DFT results

Pt₄CuAg intermetallic [I4̄m2, tetragonal] by HSEsol+SOC (remark: doubtful: it includes the strain energy of another functional's geometry) -> E_mix (ref. Pt₂Ag and Pt₂Cu, both Fd3̄m) 3.330 meV/atom